Calculated properties

* LiAgAl2Se4 (space group I-42m), neutral V_Al, supercell of 40 atoms: r²SCAN mean outward shift of the defect site's first shell of neighbours -0.140 Å, largest shift of a host atom 0.245 Å
* Si8C7Ge (space group Amm2), neutral C vacancy (site 2 of 4), 32-atom cell: r²SCAN mean outward shift of the defect site's first shell of neighbours 0.065 Å, largest shift of a host atom 0.086 Å
* La2Zn2In3 (space group P2_1/m), neutral V_In (6-fold site), supercell of 28 atoms: r²SCAN mean outward shift of the defect site's first shell of neighbours 0.092 Å, largest shift of a host atom 0.590 Å
* La6P5S (space group C2/m), neutral V_P (site 3 of 3), supercell of 36 atoms: r²SCAN mean outward shift of the defect site's first shell of neighbours 0.076 Å, largest shift of a host atom 0.083 Å
* Hf3Te (space group P1), neutral V_Hf (next to 10 Hf and 3 Te), supercell of 32 atoms: r²SCAN mean outward shift of the defect site's first shell of neighbours -0.011 Å, largest shift of a host atom 0.792 Å
* In6P2AsSb3 (space group Pm), neutral V_Sb (site 3 of 3), supercell of 24 atoms: r²SCAN mean outward shift of the defect site's first shell of neighbours -0.171 Å, largest shift of a host atom 0.672 Å
* Ga2Al3N5 (space group C2/m), neutral V_Al (site 2 of 2), supercell of 40 atoms: r²SCAN mean outward shift of the defect site's first shell of neighbours 0.142 Å, largest shift of a host atom 0.168 Å
* EuI2 (space group Pbca), neutral I vacancy (3-fold site), 24-atom cell: GGA-PBEsol mean outward shift of the defect site's first shell of neighbours -0.026 Å, largest shift of a host atom 0.161 Å
* Pd6S (space group P-31c), neutral Pd_S, supercell of 42 atoms: r²SCAN mean outward shift of the defect site's first shell of neighbours 0.218 Å, largest shift of a host atom 0.230 Å
* Rh2Pt3 (space group I4/mmm), neutral Pt-on-Rh antisite, 45-atom cell: r²SCAN mean outward shift of the defect site's first shell of neighbours 0.018 Å, largest shift of a host atom 0.019 Å
* LiVO2 (space group I4_1/amd), neutral Li_V, supercell of 32 atoms: r²SCAN (remark: doubtful: the run may have ended in a false, metastable or unconverged electronic or spin state) mean outward shift of the defect site's first shell of neighbours 0.061 Å, largest shift of a host atom 0.162 Å
* Hf4MoPd3 (space group P4/mmm), neutral Mo_Hf (8-fold site), supercell of 32 atoms: r²SCAN mean outward shift of the defect site's first shell of neighbours 0.121 Å, largest shift of a host atom 0.536 Å
* Mg2Cd5S5Se2 (space group Cm), neutral V_Mg (next to 3 S and 1 Se), supercell of 28 atoms: r²SCAN mean outward shift of the defect site's first shell of neighbours 0.120 Å, largest shift of a host atom 0.430 Å
* Hf3S2Se2Te2 (space group C2), neutral Te_S, supercell of 27 atoms: r2SCAN+D3(BJ) mean outward shift of the defect site's first shell of neighbours 0.054 Å, largest shift of a host atom 0.065 Å
* TiCu3Al2 (space group P6_3/mmc), neutral V_Al, supercell of 48 atoms: r²SCAN mean outward shift of the defect site's first shell of neighbours -0.304 Å, largest shift of a host atom 2.088 Å
* Cs2AgF5 (space group P4/mmm), neutral V_Ag, supercell of 32 atoms: r²SCAN mean outward shift of the defect site's first shell of neighbours 0.390 Å, largest shift of a host atom 0.441 Å